Simulation summary

InAlB2As4 (space group I-42m) was studied in hybrid DFT (HSE06), where its volume equals 19.0 Å³ per atom. Within optB88-vdW, InCuAuNi (space group P4222) (remark: doubtful: it includes the strain energy of another functional's geometry) is found to have a formation energy of -0.02 eV per atom. InNaO2 (space group R-3m) (-0.8% uniaxial strain along [1-100]) was studied in MS-B86bl, where its energy relative to the unstrained cell equals 0.585 meV/atom and its uniaxial stress, positive in tension equals -1.513 GPa. Ta2WZrSe8 (space group P-6m2) was studied in rev-vdW-DF2, where its volume equals 22.5 Å³ per atom. CdS (space group R3m) (+3% uniaxial strain along [1-100], other dimensions held) was studied in hybrid DFT (HSE06), where its mean distance to the nearest neighbour equals 2.574 Å, its shortest distance from S to its first shell of neighbours equals 2.573 Å and its longest distance from S to its first shell of neighbours equals 2.585 Å. Within hybrid DFT (HSE06), Ag3Na2FrSb2 (space group R-3m) is found to have a volume of 32.4 Å³ per atom. Within DFT (r2SCAN), Li2Ge2S3 (space group C2/m) (on the lattice of Li2Ge2Se3) is found to have a median energy of the optical transitions of 3.594 eV. Within OFR2, RuNb3 (space group Cmcm) (+1% biaxial strain in the (001) plane) is found to have a density of states within about 0.2 eV of the Fermi level of 0.605 states/eV per atom. ordered ZnS0.5Se0.5 (space group P3m1) was studied in GW (G₀W₀@PBE), where its computed smallest direct gap equals 2.673 eV. Within SG4, ordered PbMgS0.5Se1.5 (space group P4mm) is found to have a mean electron effective mass of 0.24 electron masses. Within DFT (r2SCAN), δ-Ni3Nb (+1.5% shear strain between [010] and [100]) is found to have a mean distance to the nearest neighbour of 2.503 Å, a shortest distance from Ni to its first shell of neighbours of 2.492 Å and a longest distance from Ni to its first shell of neighbours of 2.688 Å. Within DFT (r2SCAN), GePbC (space group Ima2) (at 9 GPa) is found to have a volume of 17.8 Å³ per atom. Mo3S4Se2 (space group Cm) (at 6 GPa) was studied in HSE06+D3, where its volume equals 16.7 Å³ per atom. Within DFT (PBEsol), Pd6CoFe5 (space group Immm) is found to have a volume of 13.1 Å³ per atom. rock-salt HgTe (space group Fm-3m) (at 1 GPa) was studied in WC, where its density of states within about 0.2 eV of the Fermi level equals 0.549 states/eV per atom and its mean Fermi velocity equals 8.671 10⁵ m/s. C6H8Cl2N2Pd (space group P2/c) was studied in rMS-RPBEl, where its mean electron effective mass equals 1.88 electron masses.